Simulation summary

Task: estimate the revPBE result for LiEuPSe4 [Ama2].
Answer: spin moment of Eu 6.81 μB

Q: What does r2SCAN+D3 give for EuCdGeSe4 [Ama2]?
A: The spin moment of Eu is 6.86 μB.